DFT results

Crystal, Case, Method, Result
gaseous IrMeCl2, name: dichloro(methyl)iridium, ωB97X-D3(BJ), interatomic distance d(Ir-C) 2.014 Å; center–ligand internuclear distance R(Ir–Cl) 2.194 Å; smallest carbon–iridium–chlorine angle 96 deg; largest C–Ir–Cl bond angle 101 deg; Cl–Ir–Cl angle 163 deg
product complex of the gas-phase silylation Ir(EtCp)(cod) + SiH4 → Ir(SiH3)(cod) + EtCpH, "singlet; EtCpH: 1-ethylcyclopentadiene, cod: 1,5-cyclooctadiene", ωB97X-D3(BJ), iridium–carbon distance for the bond that the reaction cleaves 2.15 Å; Mayer bond order for the iridium–carbon bond that undergoes cleavage in the reaction 2.13; hydrogen–silicon distance for the bond that the reaction cleaves 2.64 Å; Mayer bond order for the hydrogen–silicon bond that undergoes cleavage in the reaction 0.00; distance between the Ir and Si atoms that become bonded in the reaction 2.38 Å; Mayer bond order of the Ir–Si bond formed in the reaction 0.86
reactant complex of the gas-phase ligand exchange Ir(MeCp)(cod) + AlH3 → IrH(cod) + AlH2(MeCp), "singlet; cod: 1,5-cyclooctadiene", ωB97X-D3(BJ), iridium–carbon distance for the bond that the reaction cleaves 2.22 Å; Mayer bond order for the iridium–carbon bond that undergoes cleavage in the reaction 2.02; aluminum–hydrogen distance for the bond that the reaction cleaves 1.62 Å; Mayer bond order for the aluminum–hydrogen bond that undergoes cleavage in the reaction 0.94; distance between the Ir and H atoms that become bonded in the reaction 3.41 Å; Mayer bond order of the Ir–H bond formed in the reaction 0.00
exchange reaction IrF6(g) + Zn(C2H5)2(g) → Ir(C2H5)F5(g) + Zn(C2H5)F(g), -, ωB97X-D3(BJ), d(Ir–C) of the new bond in the first product 2.08 Å; MBO(Ir–C) for the new bond in the first product 0.93; Hirshfeld charge of Ir in the first product 0.78 e; length of the newly formed Zn–F bond in the second product 1.76 Å; Mayer's bond order for the new zinc-fluorine bond in the second-listed product 0.79; Hirshfeld charge of the zinc atom in the second product 0.56 e
gaseous Ir(CO)(PF3), name: carbonyl(trifluorophosphine)iridium, ωB97X-D3(BJ), interatomic distance d(Ir-C) 1.932 Å; interatomic distance d(Ir-P) 2.213 Å; C–Ir–P valence angle 177 deg
gas-phase protolysis Ir(MeCp)(cod) + CH3OH → Ir(CH3O)(cod) + MeCpH, "MeCpH: 1-methylcyclopentadiene, cod: 1,5-cyclooctadiene", ωB97X-D3(BJ), distance between the Ir and C atoms of the reacting bond in the first reactant 2.20 Å; MBO(Ir–C) for the reacting bond in the first reactant 1.95; q_Hirshfeld(Ir) in the first reactant 0.19 e; second reactant's reacting H–O bond length 0.96 Å; Mayer bond order of the reacting H-O bond in the second reactant 0.98
the gas-phase protolysis Ir(CH2CHCH2)(CO)3 + HI → IrI(CO)3 + CH3CHCH2, -, ωB97X-D3(BJ), distance between the Ir and C atoms of the reacting bond in the first reactant 2.13 Å; MBO(Ir–C) for the reacting bond in the first reactant 1.79; q_Hirshfeld(Ir) in the first reactant 0.07 e; second reactant's reacting H–I bond length 1.61 Å; Mayer bond order of the reacting H-I bond in the second reactant 0.99
the gas-phase silylation Ir(CH2CHCH2)(CO)3 + SiH4 → Ir(SiH3)(CO)3 + CH3CHCH2, -, ωB97X-D3(BJ), distance between the Ir and C atoms of the reacting bond in the first reactant 2.13 Å; MBO(Ir–C) for the reacting bond in the first reactant 1.79; q_Hirshfeld(Ir) in the first reactant 0.07 e; second reactant's reacting H–Si bond length 1.48 Å; Mayer bond order of the reacting H-Si bond in the second reactant 0.96